Computed values

Compound; Space group; Case; Theory; Remark; Energy of substitution [eV]
tetragonal Sc2RuZn4; P4/nmm; substitutional zirconium on the scandium site (ZrSc) (10-fold site), 1 in 8; r2SCAN+SOC; -; 0.3
hexagonal gadolinium indate (GdInO3); P6_3cm; substitutional zinc on the indium site (ZnIn), 1 in 6; MACE-MPA-0 (machine-learned potential); -; 1.3
hexagonal NbMoSe2Te2; P-6m2; substitutional iron on the niobium site (FeNb), 1 in 4; r2SCAN+rVV10; doubtful: a missing or small moment may come from starting with too little spin, or none; 2.6
monoclinic Sn3Si5Ge8; Pm; substitutional aluminum on the silicon site (AlSi) (site 3 of 5), 1 in 10; DFT-HSE06; doubtful: it includes the strain energy of another functional's geometry; 0.0
W4MoS10; R3m; I substituting for S (site 5 of 10), 1 in 30; r2SCAN+D3(BJ)-ATM; -; 2.2
monoclinic TaNb3As2P2; C2; substitutional sulfur on the arsenic site (SAs) (site 2 of 2), 1 in 8; DFT-PBEsol; -; -0.9
monoclinic scandium(III) selenide (Sc2Se3); C2/c; substitutional titanium on the scandium site (TiSc) (site 1 of 2), 1 in 12; DFT-r2SCAN; -; 1.9
CrMnAl; I4mm; Nb substituting for Cr, 1 in 9; DFT-PBEsol; -; 0.6